bare Ru(0001) surface, TiCl4 adsorbed on a full inhibitor layer of acetylacetone (enol) (bound by Hacac → C5H7O2* + ½ H2; 2.5 per nm²), cell footprint 1.57 nm² / optB88-vdW//r2SCAN+rVV10 (remark: not checked against measurements) / adsorption energy for molecular (undissociated) adsorption, negative if favourable -0.85 eV
methylated amorphous SiO2 (a model of SiOCH), with 2.8 Si-CH3 and 1.4 OH per nm², bis(ethylcyclopentadienyl)ruthenium adsorbed on a full inhibitor layer of tris(dimethylamino)(methyl)silane (bound by SiMe(NMe2)3 + H* → SiC5H15N2* + C2H7N; 0.7 per nm²), 1.45 nm² cell / HSE06-D3(BJ)//r2SCAN+rVV10 (remark: not checked against measurements; one patch of a glass that a learned potential made; the slab may have a lower form) / adsorption energy for molecular (undissociated) adsorption, negative if favourable -0.79 eV